DFT results

Experiment gives ScSi (Cmcm) a density of 3.363 g/cm³ (X-ray).
Q: What does DFT-r2SCAN give for ScSi [I41/amd]?
A: The mass per unit volume is 3.36 g cm⁻³, the decomposition energy (negative if stable) is 31 meV per atom, the atomisation energy per atom is 5.19 eV/atom and the density of states at the Fermi level is 0.64 per eV per atom.

Q: What does DFT-r2SCAN give for intermetallic TbAl₃ [R3̄m, rhombohedral] (remark: 4f moments left out)?
A: The net magnetization is 0.00 Bohr magnetons per atom.

Q: What does DFT-r2SCAN give for ilmenite-type MgSiO₃?
A: The net magnetization is 0.00 Bohr magnetons per atom.

Q: What does a learned potential, on slabs that it relaxed and DFT didn't give for intermetallic Hg₂Cd₃ [P3̄m1, trigonal] (face: (0 0 1))?
A: The weighted surface energy ⟨γ⟩ from the Wulff construction (slabs optimised with an ML potential, not with DFT) is 0.62 J/m2, the surface area share of the dominant form in the equilibrium morphology (slabs relaxed by ML potential, not DFT) is 34 %, the flatness of the equilibrium crystal shape from slabs relaxed with a machine-learning potential rather than DFT is 1, the elongation of the Wulff construction from slabs optimized with a machine learning interatomic potential but not with DFT is 1.33, the ECS sphericity from MLFF-relaxed slabs without DFT relaxation is 0.92 and the relative area of the {001} form in the equilibrium morphology (slabs optimised with a machine-learning force field, not by DFT) is 13 %.

Q: What does DFT-r2SCAN give for Ge3 S1 Sc1 Y1 [Cmcm, orthorhombic]?
A: The net magnetization is 0.00 Bohr magnetons per atom.

Task: estimate the DFT-r2SCAN result for LiPtAlSi (lithium platinum aluminum silicide) [F4̄3m, cubic].
Answer: heat of formation -0.61 eV/atom

Q: What does our DFT code (PBEsol) give for Si: silicon with 1 B and 3 N added, and 3 Si removed, structure 7c1ebe?
A: The energy relative to the initial configuration is -0.50 eV.

Q: What does r2SCAN+rVV10 give for MgZnO₂ (magnesium zinc oxide) [I4₁/amd, tetragonal]?
A: The mass per unit volume is 5.35 g cm⁻³, the decomposition energy (negative if stable) is 34 meV per atom and the atomisation energy per atom is 4.61 eV/atom.

Q: What does VASP (PBEsol, Makov-Payne) give for Si-doped Al₄₄Ga₄N₄₈?
A: The depth of the transition level between the +1 and −1 charge states is -0.388 eV and the photoionization energy is 1.07 eV.

When Mo3Al (Pm-3n) is measured, the density is 8.619 g/cm³ (X-ray).
Task: estimate the DFT-PBE result for A15 Mo3Al [Pm-3n].
Answer: mass per unit volume 8.54 g cm⁻³, decomposition energy (negative if stable) -122 meV per atom, atomisation energy per atom 5.83 eV/atom and density of states at the Fermi level 0.46 per eV per atom

Task: estimate the PBE-D3(BJ) result for SiO₂ (CFI framework, T = 270 K, p = 2 bar).
Answer: excess energy over the quartz structure 9.08 kJ/mol per T

Q: What does DD-r2SCANH with spin-orbit coupling give for Y2GeI2 [R-3m]?
A: The computed VBM–CBM gap is 0.58 eV.